DFT results

At the r2SCAN shifted to the HSE06 gap level, OsSi4As4 (space group P1) shows a n(0) of 3.60, a high-frequency dielectric constant of 13.0, an optical constant n at 589 nm of 4.12, a static electronic birefringence of 0.127, a refractive-index anisotropy at 589 nm of 0.215 and a direct absorption onset at α = 1 μm⁻¹ of 2.40 eV. At the r2SCAN+rVV10 shifted to the HSE06 gap level, Y2Ag2Te3S (space group Cm) shows a n(0) of 3.02, a high-frequency dielectric constant of 9.11, an optical constant n at 589 nm of 3.64, a static electronic birefringence of 0.091, a refractive-index anisotropy at 589 nm of 0.165 and a direct absorption onset at α = 1 μm⁻¹ of 1.80 eV. According to r2SCAN shifted to the HSE06 gap, GaSbO3 (space group Cc) has a n(0) of 2.00, a high-frequency dielectric constant of 4.00, an optical constant n at 589 nm of 2.06, a static electronic birefringence of 0.074, a refractive-index anisotropy at 589 nm of 0.082 and a ν_d of 24. At the r2SCAN shifted to the HSE06 gap level, Rb2GeCl2F4 (space group C2/m) shows a n(0) of 1.54, a high-frequency dielectric constant of 2.37, an optical constant n at 589 nm of 1.55, a static electronic birefringence of 0.078, a refractive-index anisotropy at 589 nm of 0.084 and a ν_d of 63. At the r2SCAN shifted to the HSE06 gap level, SrGa2Ge2O8 (space group P21/c) shows a n(0) of 1.67, a high-frequency dielectric constant of 2.78, an optical constant n at 589 nm of 1.69, a static electronic birefringence of 0.012, a refractive-index anisotropy at 589 nm of 0.012 and a ν_d of 50. At the r2SCAN shifted to the HSE06 gap level, RbYTe2O8 (space group C2/c) shows a n(0) of 1.91, a high-frequency dielectric constant of 3.63, an optical constant n at 589 nm of 1.94, a static electronic birefringence of 0.030, a refractive-index anisotropy at 589 nm of 0.038 and a ν_d of 35. According to r2SCAN+rVV10 shifted to the HSE06 gap, Sr2CdP2 (strontium cadmium phosphide) (space group Cmc21) has a n(0) of 2.84, a high-frequency dielectric constant of 8.05, an optical constant n at 589 nm of 3.34, a static electronic birefringence of 0.032, a refractive-index anisotropy at 589 nm of 0.114 and a direct absorption onset at α = 1 μm⁻¹ of 1.87 eV. At the r2SCAN+rVV10 shifted to the HSE06 gap level, C10H10AgClN4O4S (space group P21212) shows a n(0) of 1.78, a high-frequency dielectric constant of 3.18, an optical constant n at 589 nm of 1.82, a static electronic birefringence of 0.083, a refractive-index anisotropy at 589 nm of 0.087 and a ν_d of 25.